DFT results

hexagonal PbCuLa (space group P63/mmc, no. 194)
functional: PET-OMat-S (machine-learned potential)
formation energy per atom: -0.41 eV atom⁻¹

rhombohedral CdSiP2 (space group R3m, no. 160)
functional: DFT (PBEsol)
calculated energy gap: 0.00 eV
expt.: CdSiP2 (chalcopyrite, I-42d): band gap 2.2 eV (0 K)

orthorhombic SiCO4 (space group Cmmm, no. 65)
functional: PBE+D3(BJ)
remark: doubtful: it includes the strain energy of another functional's geometry
formation energy per atom: -0.94 eV atom⁻¹

KInSn2O6 (space group P4/mmm)
functional: PBE+D3(BJ)
lowest zone-center optical phonon frequency (negative if imaginary): -170.4 cm^-1

rhombohedral AlIn3Sb2As2 (space group R3m, no. 160)
functional: DFT (PBE)
volume: 31.3 Å^3/atom

TiGe (space group F-43m)
functional: CHGNet 0.3.0 (machine-learned potential)
remark: without LO-TO splitting
ω_max(Γ): 258 cm^-1

MoS2, isolated sheet
functional: DFT (PBEsol)
conduction band minimum below the vacuum level: 4.12 eV

trigonal ZnMgO2 (space group P3m1, no. 156), +3.6% biaxial strain in the (0001) plane, other dimensions held
functional: MACE-MPA-0+D3(BJ) (machine-learned potential)
strain energy: 27.84 meV per atom
average in-plane stress (tensile positive): 9.329 GPa

monoclinic Sn3CdO4 (space group Cm, no. 8)
functional: GW (G₀W₀@PBEsol)
calculated energy gap: 1.23 eV

rhombohedral ZnPbS2 (space group R-3m, no. 166), at 2 GPa
functional: DFT (PBE)
relative volume change: -2.777 %

tetragonal Ta3W (space group P4/mmm, no. 123)
functional: PW91
density of electronic states g(E) within roughly 0.2 eV on either side of the Fermi level: 1.042 states/eV per atom

orthorhombic Zn3Pt3Sb2 (space group Pmm2, no. 25)
functional: DFT (PBEsol)
formation energy per atom: -0.18 eV atom⁻¹

cubic PbCsBr3, +1.5% biaxial strain in the (001) plane
functional: DFT-LDA
effective mass of electrons: 0.18 m_0

Pb2HfTiO6 (space group R3m)
functional: DFT-LDA
harmonic mean of the directional hole effective masses: 0.587 m_0
relative energy vs. the P4mm polymorph: 4.65 meV per atom

tetragonal Pt6NbTa (space group P4/mmm, no. 123)
functional: PET-OMat-S (machine-learned potential)
remark: without LO-TO splitting
ω_max(Γ): 186 cm^-1

GeSi2 (space group P3m1)
functional: r2SCAN meta-GGA
volumetric mass density: 3.408 g/cm³
average distance from each atom to its closest neighbor: 2.380 Å
a: 3.880 Å
unit-cell edge length c: 19.25 Å
average distance from the Ge site to its 4 nearest neighbors: 2.406 Å